formula; space group; system; theory; remark; result
BiAsO₄; I4₁/a; -; GW (G₀W₀@PBE); -; calculated direct band gap 4.381 eV
BaMg3; P63/mmc; -; PBEsol; -; electronic DOS in a window of about ±0.2 eV centered on the Fermi energy 1.067 states/eV per atom
HfAuCu₄; F4̄3m; -; r2SCAN+SOC; -; mean atomic volume 13.6 Å³/atom
Sc₃GaN; P6₃/mmc; -; HSE12s; -; calculated VBM–CBM gap 0.00 eV
AlBN₂; R3m; shear strain of +0.75% between the [11̄00] and [0001] directions; r²SCAN; -; "strain-induced change in total energy 0.192 meV per atom; τ_shear 0.999 GPa"
Sr₃TiAl₂O₉; P3̄m1; -0.5% isotropic strain within the (0001) plane; HSE06; -; mean atomic volume 11.1 Å³/atom
Hg₂ZnSeTe₂; Imm2; under uniaxial strain of -2.4% in the [100] direction; PET-OMAD-S (machine-learned potential); -; mean atomic volume 30.0 Å³/atom
LiIrSSe; R3m; -; HSE06; -; calculated VBM–CBM gap 1.76 eV
Bi₂O₂S; P3̄m1; -1% isotropic strain within the (0001) plane; HSE06; -; relative change in the (0001) interplanar spacing 0.997 %
BaMg₂N₂; P3̄m1; -; PET-OMat-S+D3(BJ) (machine-learned potential); -; "orientation-averaged phonon thermal conductivity at room temperature 5.415 W m-1 K-1; lattice thermal conductivity κ⊥ (normal to c) at room temperature 6.389 W m-1 K-1; κL along the c axis at room temperature 3.467 W m-1 K-1; direction-averaged lattice contribution to the thermal conductivity at room temperature with every element isotopically pure 5.476 W m-1 K-1"
W2V2Si3Ge; Pm; -; PET-OMAD-S (machine-learned potential); -; ΔHf -0.18 eV per atom
CaRuSn; P4/nmm; -; PBEsol; -; calculated VBM–CBM gap 0.00 eV
Te₂Se; P6₃mc; under uniaxial strain of +1% in the [11̄00] direction; rVV10; without LO-TO splitting; highest phonon wavenumber at q = 0 (without LO–TO splitting) 178 cm^-1
KTlGeCl₆; F4̄3m; -; LDA+SOC; -; electron effective mass 0.35 m_0
Rh₂As₂SeS; P2₁; -; r²SCAN; -; mean atomic volume 17.0 Å³/atom
Al₂AsSb; P4̄m2; under uniaxial strain of -1% in the [110] direction; DD-PBE0; -; calculated direct band gap 1.114 eV